Calculated properties

Task: estimate the HSE06 hybrid DFT result for the neutral point defect Li_i in Cd3Zn2S3Se2 [Imm2] (30-atom supercell, elemental reference states) (remark: doubtful: it includes the strain energy of another functional's geometry).
Answer: defect formation energy 0.4 eV

Q: What does DFT (PBEsol) give for the neutral point defect H_i in Zr5Ge3 [Fmmm] (supercell of 32 atoms, under germanium-rich conditions)?
A: The defect formation energy is -1.2 eV.

Q: What does HSE06 hybrid DFT give for a neutral Cr vacancy in NbMoCr4 [F-43m] (24-atom cell, from the pure elements) (remark: doubtful: it includes the strain energy of another functional's geometry)?
A: The defect formation energy is 1.4 eV.

Task: estimate the r2SCAN meta-GGA result for a neutral Al vacancy in Nb6AlGa [Pm-3] (32-atom cell, from the pure elements).
Answer: defect formation energy 4.1 eV

Task: estimate the DFT-LDA result for the neutral point defect Sn_S (site 1 of 2) in Cu2CdSnS3Se [Cm] (32-atom supercell, elemental reference states) (remark: doubtful: it includes the strain energy of another functional's geometry).
Answer: defect formation energy 2.4 eV

Q: What does DFT-LDA give for the neutral point defect Vac_V (site 2 of 2) in VSb2Se4 [C2/m] (28-atom supercell, elemental reference states) (remark: doubtful: it includes the strain energy of another functional's geometry)?
A: The defect formation energy is 0.2 eV.

Q: What does optB86b-vdW give for the neutral point defect V_Si in Ca2Ir3Si [R-3m] (24-atom supercell, elemental reference states) (remark: doubtful: it includes the strain energy of another functional's geometry)?
A: The defect formation energy is 3.4 eV.

Task: estimate the MS-B86bl result for the neutral point defect Pd_Au (site 1 of 2) in La8Ir3PdAu4 [R-3m] (32-atom supercell, elemental reference states) (remark: doubtful: it includes the strain energy of another functional's geometry).
Answer: defect formation energy 0.2 eV

Task: estimate the r2SCAN meta-GGA result for the neutral point defect Ti_Mo (next to 8 Mo) in TiTa2Mo5 [I4/mmm] (32-atom supercell, elemental reference states).
Answer: defect formation energy 0.1 eV

Task: estimate the r2SCAN+rVV10 result for the neutral point defect V_Se (site 3 of 3) in WMo3Se3Te5 [P1] (24-atom supercell, elemental reference states).
Answer: defect formation energy 3.5 eV

Task: estimate the DFT (PBEsol) result for the neutral point defect Mg_Sn in Mg4Ag3Sn [R-3m] (32-atom supercell, elemental reference states).
Answer: defect formation energy 0.3 eV

Task: estimate the PET-OMat-S (machine-learned potential) result for the neutral point defect In_Ga (site 1 of 6) in InGa6As6Sb [Cm] (42-atom supercell, elemental reference states).
Answer: defect formation energy 0.5 eV